formula, symmetry, functional, result
PdNi7, P2/m, PBEsol, electronic density of states near the Fermi level (within about 0.2 eV) 1.651 states/eV per atom; spin polarization around the Fermi energy -78.73 %; maximum atom-resolved spin moment 0.675 Bohr magnetons
Si2N2O, Cmc21, GW (G0W0 from PBE), calculated band-gap energy 6.98 eV